Relaxed structures from a DFT study of Y on Al's site next to Zr on Al's site in Al2O3 (R-3c)

They can include metastable forms and reference structures, such as a clean host or a free molecule. Learned potentials proposed many of the starting structures, and made any amorphous part.

A periodic cell (Al74O114YZr, charge +1), relaxed in HSE06:
190
Lattice="4.7529 10.9763 -4.3267 7.1293 -9.6043 -4.3267 -11.8822 -1.372 -4.3267" pbc="T T T"
O -0.747 -1.473 -11.889
O 1.647 0.122 -11.906
O -0.931 1.365 -11.909
Al 0.012 -0.002 -11.059
Al -0.028 -2.723 -10.566
Al -2.379 1.265 -10.559
Al 2.388 1.369 -10.587
O 3.116 2.855 -9.752
O -1.645 -5.375 -9.729
O -3.827 -4.113 -9.741
O 0.912 -4.107 -9.727
O -1.656 -2.859 -9.723
O 3.082 -2.833 -9.687
O -4.032 -1.274 -9.73
O 0.722 -1.259 -9.728
O 5.483 -1.249 -9.728
O -1.451 -0.037 -9.717
O 3.299 0.01 -9.731
O -4.044 1.234 -9.749
O 0.743 1.238 -9.747
O 5.485 1.261 -9.741
O -1.594 2.744 -9.728
O -3.957 4.124 -9.728
O 0.952 4.114 -9.749
O -1.58 5.481 -9.728
Al -4.714 -5.479 -8.916
Al 0 -5.489 -8.89
Al -2.392 -1.394 -8.874
Al 2.367 -1.35 -8.882
Al 7.128 -1.372 -8.89
Al -4.829 2.688 -8.895
Al 0.086 2.707 -8.895
Al 4.743 2.729 -8.902
Al -2.389 6.954 -8.895
Al -4.704 -8.278 -8.456
Al -2.355 -4.114 -8.408
Al 2.374 -4.091 -8.401
Al -4.766 -0.015 -8.411
Al -0.008 -0.015 -8.404
Al 4.755 -0.005 -8.417
Al 9.495 -0.02 -8.408
Al 2.395 4.113 -8.411
Al -4.761 8.251 -8.411
Y -2.377 4.117 -8
O -0.919 -9.584 -7.576
O -3.087 -8.349 -7.585
O -5.317 -6.753 -7.611
O -0.716 -6.741 -7.575
O -3.258 -5.467 -7.565
O 1.475 -5.486 -7.584
O -5.471 -4.232 -7.582
O -0.712 -4.225 -7.57
O 4.027 -4.233 -7.583
O -3.104 -2.654 -7.562
O 6.392 -2.651 -7.584
O 1.641 -2.628 -7.557
O -5.683 -1.378 -7.579
O -0.925 -1.381 -7.557
O 3.83 -1.365 -7.573
O 8.578 -1.387 -7.57
O -3.116 -0.168 -7.561
O 1.643 -0.121 -7.567
O 6.401 -0.126 -7.575
O -5.58 1.438 -7.592
O 8.775 1.438 -7.565
O -0.724 1.486 -7.564
O 4.04 1.471 -7.576
O 1.544 2.682 -7.592
O 6.194 2.732 -7.585
O 8.692 3.865 -7.611
O -5.482 4 -7.563
O 4.034 4.001 -7.579
O -7.864 5.608 -7.557
O 1.702 5.619 -7.561
O -5.718 6.898 -7.561
O -0.925 6.863 -7.564
O -3.095 8.23 -7.592
O -3.471 2.449 -7.54
O -0.387 4.003 -7.54
O -3.274 5.897 -7.54
Zr -7.13 -6.86 -6.794
Al 2.376 -6.869 -6.75
Al 4.744 -2.739 -6.75
Al -2.356 -6.867 -6.737
Al -4.758 -2.732 -6.732
Al 0.002 -2.743 -6.723
Al 9.505 -2.746 -6.723
Al -2.377 1.274 -6.698
Al 2.409 1.343 -6.733
Al -7.172 1.359 -6.733
Al 7.112 1.358 -6.737
Al -4.84 5.537 -6.698
Al 0.084 5.538 -6.698
Al 4.744 5.479 -6.732
Al -2.368 9.648 -6.733
Al 2.38 -9.611 -6.253
Al -0.001 -5.483 -6.255
Al 4.752 -5.488 -6.257
Al -7.134 -1.359 -6.261
Al 2.367 -1.372 -6.253
Al 7.133 -1.374 -6.255
Al 4.743 2.735 -6.261
Al -9.502 2.752 -6.253
Al -4.66 -5.435 -6.233
Al -2.381 -1.405 -6.239
Al -4.792 2.682 -6.235
Al 0.073 2.742 -6.235
Al -2.412 6.925 -6.235
Al 2.407 6.874 -6.239
Al 7.036 6.916 -6.233
O -1.659 2.666 -5.486
O -3.993 4.22 -5.486
O -1.48 5.464 -5.486
O 3.097 -8.125 -5.435
O 0.916 -6.862 -5.421
O 5.664 -6.856 -5.391
O -1.635 -5.598 -5.403
O 3.112 -5.594 -5.391
O 7.864 -5.603 -5.435
O -8.793 -3.975 -5.423
O -3.996 -3.981 -5.39
O 0.722 -4.001 -5.414
O 5.481 -4.014 -5.391
O -6.198 -2.718 -5.42
O -1.45 -2.748 -5.396
O 3.296 -2.735 -5.435
O -8.784 -1.472 -5.426
O -4.024 -1.488 -5.401
O 0.723 -1.48 -5.402
O 5.48 -1.479 -5.421
O -6.412 0.109 -5.405
O -1.653 0.101 -5.4
O 3.101 0.107 -5.414
O -3.841 1.343 -5.36
O -8.588 1.377 -5.414
O 0.928 1.364 -5.402
O 5.666 1.362 -5.426
O -6.413 2.63 -5.402
O 3.11 2.626 -5.405
O 0.757 4.236 -5.36
O 5.452 4.225 -5.42
O 3.3 5.492 -5.401
O 0.739 6.752 -5.4
O 5.445 6.764 -5.39
O 3.104 8.351 -5.396
O 0.919 9.6 -5.402
Al 4.74 -8.271 -4.59
Al 2.348 -4.086 -4.59
Al -9.489 0 -4.575
Al -4.768 -0.018 -4.555
Al 0 0.001 -4.564
Al 4.744 0.016 -4.575
Al -2.377 4.117 -4.564
Al 2.398 4.113 -4.555
Al -2.35 -4.117 -4.548
Al 4.74 8.257 -4.548
Al 2.311 -6.879 -4.129
Al -4.737 -2.742 -4.078
Al -0.014 -2.725 -4.082
Al 4.768 -2.678 -4.129
Al -7.127 1.378 -4.091
Al -2.398 1.359 -4.074
Al 2.369 1.373 -4.091
Al 0.022 5.477 -4.074
Al 4.743 5.502 -4.078
O 1.646 -5.365 -3.255
O 3.753 -3.971 -3.284
O 4.02 -1.242 -3.259
O -0.741 1.278 -3.257
O -3.102 2.861 -3.256
O -0.928 4.117 -3.256
O -0.904 -4.104 -3.235
O -3.095 -2.854 -3.23
O 1.61 -2.831 -3.238
O -5.47 -1.26 -3.241
O -0.738 -1.247 -3.243
O -3.298 -0.008 -3.23
O 1.442 0.008 -3.248
O -5.487 1.257 -3.246
O 4.006 1.253 -3.249
O 1.654 2.853 -3.246
O 3.825 4.126 -3.241
O 1.655 5.381 -3.23
Al -2.379 -1.37 -2.396
Al 2.371 -1.35 -2.41
Al 0.007 2.749 -2.423
Al -0.005 -0.002 -1.928
O 0.911 -1.36 -1.077
O -1.65 -0.117 -1.088
O 0.731 1.482 -1.094

A periodic cell (Al74O114YZr, net moment 1 μB), relaxed in HSE06:
190
Lattice="4.7529 10.9763 -4.3267 7.1293 -9.6043 -4.3267 -11.8822 -1.372 -4.3267" pbc="T T T"
O -0.74 -1.482 -11.892
O 1.654 0.116 -11.905
O -0.917 1.343 -11.929
Al 0.015 -0.007 -11.061
Al -0.021 -2.732 -10.569
Al -2.376 1.259 -10.581
Al 2.395 1.365 -10.588
O -1.527 2.655 -9.752
O 3.119 2.852 -9.752
O -4.068 4.111 -9.752
O -1.64 -5.375 -9.732
O -3.823 -4.116 -9.743
O 0.913 -4.107 -9.726
O -1.653 -2.86 -9.725
O 3.088 -2.834 -9.686
O -4.034 -1.278 -9.726
O 0.728 -1.268 -9.729
O 5.483 -1.251 -9.726
O -1.446 -0.053 -9.726
O 3.304 0.006 -9.732
O -4.045 1.229 -9.738
O 0.764 1.22 -9.741
O 5.485 1.259 -9.739
O 0.958 4.116 -9.738
Al -4.718 -5.484 -8.911
Al 0.003 -5.487 -8.889
Al -2.39 -1.393 -8.878
Al 2.371 -1.356 -8.883
Al 7.128 -1.375 -8.889
Al -4.851 2.687 -8.891
Al 0.098 2.688 -8.891
Al 4.745 2.731 -8.9
Al -2.378 6.974 -8.891
Al -4.711 -8.264 -8.442
Al -2.351 -4.109 -8.411
Al 2.379 -4.1 -8.4
Al -4.76 -0.01 -8.412
Al -0.007 -0.021 -8.407
Al 4.755 -0.006 -8.416
Al 9.498 -0.026 -8.411
Al 2.389 4.116 -8.412
Al -4.759 8.244 -8.412
Y -2.377 4.117 -8.231
O -0.913 -9.588 -7.575
O -3.08 -8.354 -7.582
O -5.267 -6.732 -7.609
O -0.716 -6.742 -7.573
O -3.233 -5.454 -7.56
O 1.47 -5.487 -7.576
O -5.458 -4.209 -7.602
O -0.709 -4.224 -7.571
O 4.027 -4.232 -7.572
O -3.1 -2.643 -7.566
O 1.642 -2.63 -7.56
O 6.394 -2.645 -7.576
O -5.681 -1.369 -7.578
O -0.922 -1.384 -7.559
O 3.832 -1.364 -7.573
O 8.578 -1.39 -7.571
O -3.11 -0.156 -7.562
O 1.645 -0.124 -7.567
O 6.4 -0.125 -7.573
O -5.575 1.441 -7.591
O 8.775 1.411 -7.56
O 4.034 1.469 -7.575
O 1.539 2.685 -7.591
O 6.186 2.728 -7.582
O 8.684 3.811 -7.609
O 4.025 3.998 -7.578
O -7.867 5.607 -7.559
O 1.689 5.618 -7.562
O -5.71 6.887 -7.562
O -3.095 8.223 -7.591
O -0.715 1.47 -7.549
O -3.461 2.491 -7.523
O -5.5 4 -7.549
O -0.427 3.99 -7.523
O -3.242 5.868 -7.523
O -0.916 6.879 -7.549
Zr -7.13 -6.86 -6.76
Al -2.357 -6.866 -6.734
Al 2.378 -6.87 -6.741
Al -4.755 -2.726 -6.734
Al 0.005 -2.744 -6.723
Al 4.743 -2.741 -6.741
Al 9.503 -2.748 -6.723
Al -2.377 1.297 -6.698
Al 2.401 1.344 -6.73
Al -7.166 1.365 -6.73
Al 7.114 1.358 -6.734
Al -4.819 5.526 -6.698
Al 0.065 5.526 -6.698
Al 4.738 5.478 -6.734
Al -2.365 9.64 -6.73
Al 2.38 -9.613 -6.255
Al 0.004 -5.484 -6.251
Al -4.656 -5.431 -6.254
Al -7.133 -1.351 -6.262
Al 2.367 -1.371 -6.255
Al 7.13 -1.378 -6.251
Al 4.737 2.731 -6.262
Al -9.501 2.752 -6.255
Al 7.031 6.916 -6.254
Al 4.752 -5.488 -6.234
Al -2.377 -1.396 -6.242
Al -4.782 2.7 -6.23
Al 0.052 2.742 -6.23
Al -2.401 6.908 -6.23
Al 2.397 6.872 -6.242
O 3.094 -8.134 -5.441
O 0.916 -6.867 -5.419
O 5.673 -6.86 -5.393
O -1.629 -5.598 -5.399
O 3.104 -5.6 -5.393
O 7.873 -5.601 -5.441
O -6.289 -5.392 -5.425
O -8.797 -3.971 -5.412
O -3.984 -3.969 -5.399
O 0.723 -3.996 -5.416
O 5.48 -4.004 -5.393
O -6.192 -2.692 -5.414
O -1.45 -2.745 -5.399
O 3.29 -2.729 -5.441
O -8.783 -1.468 -5.425
O -4.019 -1.479 -5.403
O 0.721 -1.476 -5.406
O 5.476 -1.476 -5.419
O -6.41 0.115 -5.405
O -1.653 0.101 -5.399
O 3.1 0.109 -5.412
O -3.843 1.348 -5.359
O -8.586 1.378 -5.412
O 0.927 1.365 -5.4
O 5.663 1.361 -5.425
O -6.412 2.631 -5.4
O -1.655 2.646 -5.446
O 3.105 2.624 -5.405
O -4.011 4.227 -5.446
O 0.753 4.231 -5.359
O 5.427 4.217 -5.414
O -1.465 5.476 -5.446
O 3.29 5.492 -5.403
O 0.739 6.751 -5.399
O 5.429 6.767 -5.399
O 3.101 8.35 -5.399
O 0.917 9.596 -5.406
Al 4.738 -8.264 -4.585
Al -2.352 -4.116 -4.551
Al 2.355 -4.087 -4.585
Al -9.491 0 -4.573
Al -4.764 -0.012 -4.556
Al -0.002 0.003 -4.562
Al 4.745 0.013 -4.573
Al -2.377 4.116 -4.561
Al 2.392 4.113 -4.556
Al 4.741 8.254 -4.551
Al 2.327 -6.881 -4.115
Al -4.732 -2.739 -4.08
Al -0.02 -2.725 -4.084
Al 4.759 -2.691 -4.115
Al -7.126 1.378 -4.089
Al -2.392 1.367 -4.073
Al 2.369 1.373 -4.089
Al 0.012 5.478 -4.073
Al 4.737 5.505 -4.08
O 1.621 -5.365 -3.275
O 3.71 -3.938 -3.283
O 4.022 -1.234 -3.255
O -0.914 -4.106 -3.239
O -3.094 -2.85 -3.232
O 1.586 -2.816 -3.233
O -5.468 -1.257 -3.24
O -0.741 -1.246 -3.244
O -3.297 -0.006 -3.233
O 1.444 0.008 -3.247
O -5.488 1.257 -3.246
O -0.736 1.273 -3.25
O 4.007 1.26 -3.249
O -3.102 2.86 -3.246
O 1.655 2.852 -3.246
O -0.927 4.117 -3.245
O 3.822 4.126 -3.24
O 1.653 5.381 -3.233
Al -2.38 -1.367 -2.396
Al 2.371 -1.352 -2.408
Al 0.007 2.751 -2.414
Al -0.006 0.003 -1.924
O 0.909 -1.355 -1.073
O -1.654 -0.119 -1.089
O 0.736 1.484 -1.092

A periodic cell (Al74O114YZr, charge -1, net moment 2 μB), relaxed in HSE06:
190
Lattice="4.7529 10.9763 -4.3267 7.1293 -9.6043 -4.3267 -11.8822 -1.372 -4.3267" pbc="T T T"
O -0.816 1.264 -12.035
O -0.724 -1.516 -11.908
O 1.681 0.097 -11.904
Al 0.045 -0.052 -11.076
Al 0.009 -2.754 -10.571
Al 2.382 1.37 -10.586
Y -2.373 1.454 -10.447
O 0.811 -1.304 -9.756
O -1.64 -5.383 -9.732
O -3.826 -4.113 -9.727
O 0.928 -4.119 -9.73
O -1.641 -2.886 -9.724
O 3.119 -2.868 -9.724
O 5.472 -1.26 -9.729
O -4.026 -1.25 -9.744
O -1.294 -0.216 -9.683
O 3.301 -0.002 -9.742
O 5.47 1.247 -9.75
O -4.329 1.267 -9.699
O 0.74 1.26 -9.731
O 3.106 2.853 -9.739
O 0.986 4.146 -9.698
O -3.935 4.191 -9.612
O -1.555 5.505 -9.619
O -1.449 3.058 -9.455
Al -4.71 -5.496 -8.887
Al 0.003 -5.491 -8.894
Al -2.376 -1.412 -8.878
Al 2.404 -1.387 -8.899
Al 7.119 -1.375 -8.893
Al 4.727 2.718 -8.899
Al -2.368 6.909 -8.873
Al -4.824 2.792 -8.847
Al 0.126 2.758 -8.8
Al -4.713 -8.279 -8.438
Al -2.349 -4.111 -8.407
Al 2.377 -4.119 -8.408
Al -4.806 0.012 -8.42
Al 0.023 -0.04 -8.398
Al 4.741 -0.004 -8.424
Al 9.493 -0.036 -8.434
Al 2.406 4.152 -8.405
Al -4.75 8.224 -8.423
Al -2.299 4.175 -8.308
O 8.609 3.879 -7.841
O 8.678 1.371 -7.688
O -0.909 -9.611 -7.58
O -3.065 -8.362 -7.58
O -5.207 -6.74 -7.603
O -0.729 -6.747 -7.572
O 1.45 -5.495 -7.584
O -5.475 -4.225 -7.564
O -0.709 -4.224 -7.57
O 4.026 -4.229 -7.569
O -3.102 -2.623 -7.573
O 1.649 -2.636 -7.571
O 6.398 -2.641 -7.552
O -5.682 -1.371 -7.578
O 3.833 -1.371 -7.584
O 8.577 -1.394 -7.571
O -3.097 -0.084 -7.615
O 1.658 -0.116 -7.569
O 6.375 -0.139 -7.579
O 3.998 1.474 -7.587
O -3.296 2.748 -7.568
O 6.146 2.725 -7.606
O 4.02 4.01 -7.563
O -7.862 5.597 -7.561
O 1.659 5.619 -7.553
O -5.665 6.846 -7.581
O -3.105 8.127 -7.572
O -3.223 -5.438 -7.543
O -0.912 -1.396 -7.527
O -5.51 1.49 -7.528
O -0.691 1.466 -7.537
O 1.495 2.763 -7.543
O -5.519 4.006 -7.53
O -3.089 5.625 -7.525
O -0.902 6.905 -7.519
O -0.675 4.047 -7.422
Zr -7.113 -6.907 -6.782
Al 2.374 -6.881 -6.773
Al 7.074 1.353 -6.77
Al -2.37 -6.859 -6.729
Al -4.754 -2.733 -6.73
Al 0.009 -2.749 -6.716
Al 4.741 -2.745 -6.729
Al 9.506 -2.748 -6.718
Al -7.144 1.373 -6.72
Al -2.363 1.379 -6.729
Al 2.378 1.368 -6.717
Al -4.75 5.487 -6.721
Al 0.024 5.529 -6.681
Al 4.744 5.494 -6.72
Al -2.381 9.601 -6.735
Al 2.356 -9.634 -6.288
Al -0.003 -5.484 -6.26
Al -7.133 -1.365 -6.26
Al 2.364 -1.365 -6.264
Al -9.499 2.745 -6.252
Al 7.095 6.895 -6.251
Al -4.702 -5.459 -6.218
Al 4.738 -5.496 -6.24
Al -2.365 -1.368 -6.248
Al 7.129 -1.376 -6.248
Al -4.761 2.738 -6.234
Al 4.742 2.744 -6.248
Al 0.003 2.772 -6.196
Al -2.365 6.859 -6.231
Al 2.38 6.869 -6.243
O 3.056 -8.154 -5.533
O 3.055 -5.578 -5.462
O 3.285 -2.717 -5.456
O 0.9 9.562 -5.459
O 0.882 -6.874 -5.433
O 5.677 -6.865 -5.414
O -1.622 -5.585 -5.389
O 7.881 -5.601 -5.441
O -8.779 -3.983 -5.406
O -4.001 -3.972 -5.399
O 0.714 -3.996 -5.414
O 5.475 -4.023 -5.375
O -6.2 -2.714 -5.405
O -1.458 -2.741 -5.396
O -8.775 -1.483 -5.418
O -4.021 -1.468 -5.428
O 0.724 -1.477 -5.41
O 5.478 -1.492 -5.405
O -6.41 0.109 -5.419
O -1.651 0.117 -5.412
O 3.081 0.109 -5.409
O 5.593 1.318 -5.434
O -8.58 1.372 -5.41
O -3.829 1.372 -5.415
O 0.921 1.381 -5.398
O -6.41 2.633 -5.397
O -1.651 2.633 -5.391
O 3.101 2.632 -5.403
O -4.022 4.223 -5.404
O 0.747 4.239 -5.356
O 5.428 4.248 -5.393
O -1.448 5.507 -5.367
O 3.281 5.5 -5.397
O 0.737 6.753 -5.388
O 5.454 6.761 -5.405
O 3.103 8.341 -5.408
Al 4.685 -8.279 -4.632
Al -2.366 -4.106 -4.555
Al 2.351 -4.08 -4.596
Al -9.489 -0.009 -4.574
Al -4.761 0.005 -4.588
Al -0.002 0.004 -4.568
Al 4.722 -0.012 -4.572
Al -2.373 4.123 -4.554
Al 2.384 4.117 -4.553
Al 4.75 8.239 -4.562
Al 2.268 -6.861 -4.171
Al -4.744 -2.737 -4.084
Al -0.025 -2.728 -4.08
Al 4.752 -2.724 -4.096
Al -7.138 1.373 -4.093
Al -2.38 1.369 -4.09
Al 2.37 1.377 -4.082
Al 0.006 5.486 -4.057
Al 4.728 5.501 -4.079
O 1.621 -5.374 -3.253
O 3.669 -3.946 -3.328
O -3.097 -2.85 -3.25
O -5.49 -1.259 -3.262
O -0.743 -1.246 -3.255
O 4.018 -1.24 -3.254
O -3.306 -0.013 -3.281
O -5.498 1.254 -3.288
O -3.103 2.857 -3.26
O 1.654 2.857 -3.25
O -0.927 -4.109 -3.236
O 1.573 -2.813 -3.229
O 1.448 0.004 -3.25
O -0.731 1.266 -3.249
O 4.013 1.266 -3.243
O -0.925 4.118 -3.234
O 3.824 4.119 -3.238
O 1.655 5.382 -3.228
Al -2.388 -1.366 -2.418
Al 2.366 -1.364 -2.411
Al 0.005 2.751 -2.406
Al -0.007 0.005 -1.927
O 0.913 -1.359 -1.074
O -1.669 -0.133 -1.126
O 0.764 1.485 -1.122

A periodic cell (Al74O114YZr, charge +1), relaxed in DD-r2SCAN (32.2% exact exchange):
190
Lattice="4.7188 10.8976 -4.2966 7.0782 -9.5354 -4.2966 -11.797 -1.3622 -4.2966" pbc="T T T"
O -0.743 -1.462 -11.806
O 1.634 0.121 -11.824
O -0.924 1.356 -11.825
Al 0.012 -0.002 -10.981
Al -0.028 -2.704 -10.493
Al -2.363 1.253 -10.485
Al 2.371 1.359 -10.515
O -1.632 -5.337 -9.662
O -3.801 -4.085 -9.674
O 0.906 -4.078 -9.66
O -1.643 -2.838 -9.656
O -4.003 -1.267 -9.663
O 0.718 -1.252 -9.66
O 5.444 -1.241 -9.661
O 3.275 0.01 -9.664
O -4.017 1.223 -9.682
O 0.739 1.229 -9.679
O 5.447 1.252 -9.674
O -1.583 2.719 -9.655
O 3.096 2.833 -9.685
O -3.932 4.097 -9.655
O 0.948 4.083 -9.682
O -1.564 5.443 -9.655
O 3.06 -2.812 -9.619
O -1.442 -0.039 -9.649
Al -4.679 -5.44 -8.853
Al 0.001 -5.45 -8.828
Al -2.375 -1.385 -8.812
Al 7.076 -1.363 -8.828
Al 2.35 -1.34 -8.82
Al -4.794 2.667 -8.833
Al 0.086 2.688 -8.833
Al 4.71 2.709 -8.839
Al -2.372 6.904 -8.833
Al -4.669 -8.219 -8.397
Al -2.337 -4.085 -8.351
Al -4.732 -0.016 -8.354
Al 4.721 -0.006 -8.36
Al 9.427 -0.021 -8.351
Al 2.379 4.083 -8.354
Al -4.726 8.192 -8.354
Al 2.357 -4.061 -8.344
Al -0.007 -0.015 -8.347
Y -2.36 4.086 -7.922
O -5.273 -6.705 -7.557
O 8.626 3.832 -7.557
O -0.911 -9.515 -7.524
O -3.064 -8.289 -7.533
O -0.71 -6.693 -7.523
O -3.231 -5.427 -7.512
O 1.467 -5.447 -7.533
O -5.432 -4.202 -7.528
O -0.706 -4.195 -7.518
O 3.998 -4.203 -7.531
O -3.082 -2.637 -7.509
O 1.629 -2.61 -7.505
O 6.345 -2.635 -7.533
O -5.642 -1.369 -7.527
O -0.918 -1.372 -7.505
O 3.804 -1.355 -7.521
O 8.517 -1.378 -7.518
O -3.094 -0.169 -7.509
O 1.631 -0.12 -7.515
O 6.355 -0.126 -7.523
O -5.544 1.425 -7.54
O 8.712 1.425 -7.512
O -0.719 1.474 -7.511
O 4.012 1.459 -7.524
O -3.449 2.422 -7.491
O 1.537 2.66 -7.54
O 6.15 2.711 -7.533
O -5.443 3.971 -7.511
O -0.374 3.975 -7.491
O 4.006 3.972 -7.527
O -7.808 5.566 -7.505
O 1.693 5.578 -7.509
O -3.257 5.862 -7.491
O -5.678 6.85 -7.509
O -0.918 6.814 -7.511
O -3.073 8.175 -7.54
Zr -7.079 -6.811 -6.744
Al -2.338 -6.818 -6.69
Al 2.359 -6.821 -6.702
Al -4.724 -2.713 -6.684
Al 0.002 -2.724 -6.675
Al 4.71 -2.72 -6.702
Al 9.437 -2.727 -6.675
Al -7.122 1.348 -6.685
Al -2.36 1.261 -6.652
Al 2.393 1.332 -6.685
Al 7.061 1.346 -6.69
Al 4.71 5.439 -6.684
Al -4.806 5.499 -6.652
Al 0.087 5.499 -6.652
Al -2.351 9.58 -6.685
Al 2.363 -9.543 -6.211
Al -4.623 -5.397 -6.189
Al 0 -5.444 -6.212
Al 4.718 -5.449 -6.215
Al -7.083 -1.35 -6.218
Al -2.364 -1.396 -6.197
Al 2.35 -1.362 -6.211
Al 7.082 -1.365 -6.212
Al -9.434 2.732 -6.211
Al -4.759 2.659 -6.194
Al 0.075 2.722 -6.194
Al 4.71 2.715 -6.218
Al 2.39 6.824 -6.197
Al -2.396 6.878 -6.194
Al 6.985 6.868 -6.189
O -1.648 2.65 -5.455
O -3.96 4.188 -5.455
O -1.472 5.421 -5.455
O 3.075 -8.068 -5.398
O 0.91 -6.813 -5.383
O 5.622 -6.806 -5.352
O -1.621 -5.557 -5.366
O 3.091 -5.554 -5.352
O 7.808 -5.562 -5.398
O -3.965 -3.953 -5.353
O 0.718 -3.973 -5.377
O 5.441 -3.988 -5.352
O -8.73 -3.945 -5.386
O -6.154 -2.699 -5.383
O -1.44 -2.728 -5.359
O 3.271 -2.716 -5.398
O -8.721 -1.46 -5.389
O -3.995 -1.477 -5.363
O 0.718 -1.469 -5.365
O 5.441 -1.469 -5.383
O -6.366 0.107 -5.367
O -1.641 0.099 -5.363
O 3.079 0.105 -5.377
O -8.528 1.367 -5.377
O 0.921 1.354 -5.364
O 5.624 1.35 -5.389
O -6.367 2.611 -5.364
O 3.089 2.606 -5.367
O 5.414 4.193 -5.383
O 3.276 5.452 -5.363
O 0.734 6.703 -5.363
O 5.405 6.716 -5.353
O 3.082 8.291 -5.359
O 0.912 9.53 -5.365
O -3.815 1.332 -5.323
O 0.753 4.204 -5.323
Al 4.706 -8.212 -4.556
Al 2.331 -4.057 -4.556
Al -2.332 -4.088 -4.516
Al -9.421 0 -4.542
Al -4.734 -0.019 -4.523
Al 0 0.001 -4.532
Al 4.71 0.015 -4.542
Al -2.36 4.086 -4.531
Al 2.382 4.083 -4.523
Al 4.706 8.197 -4.516
Al 2.295 -6.832 -4.101
Al -4.703 -2.723 -4.05
Al -0.014 -2.706 -4.055
Al 4.733 -2.659 -4.101
Al -7.075 1.367 -4.063
Al 2.353 1.362 -4.063
Al 4.709 5.462 -4.05
Al -2.381 1.347 -4.047
Al 0.023 5.437 -4.047
O 3.723 -3.939 -3.26
O 1.636 -5.328 -3.231
O -0.895 -4.075 -3.213
O -3.073 -2.833 -3.208
O 1.596 -2.809 -3.215
O -5.431 -1.252 -3.218
O -0.734 -1.239 -3.221
O 3.991 -1.233 -3.237
O -3.273 -0.009 -3.208
O 1.432 0.008 -3.226
O -5.448 1.248 -3.224
O 3.976 1.244 -3.227
O -0.736 1.27 -3.236
O -3.079 2.84 -3.235
O 1.642 2.832 -3.224
O -0.921 4.087 -3.235
O 3.799 4.096 -3.218
O 1.643 5.343 -3.208
Al -2.362 -1.361 -2.379
Al 2.354 -1.34 -2.393
Al 0.008 2.729 -2.406
Al -0.005 -0.002 -1.916
O 0.903 -1.349 -1.069
O -1.638 -0.116 -1.08
O 0.725 1.47 -1.087
